First-principles data

formula  space group  case  theory  calculated VBM–CBM gap [eV]
InSbS2  R3m  +0.75% biaxial strain in the (0001) plane  hybrid DFT (HSE06)  0.8
CTe2  Pbcn, no. 60  at a pressure of 1.5 GPa  evGW0@r2SCAN  1.2
Au2SiSe3  Cmc21, no. 36  -  DFT (r2SCAN)  1.5
intermetallic LuPdAl  Pnma, no. 62  +3% [001] uniaxial strain  hybrid DFT (HSE06)  0.0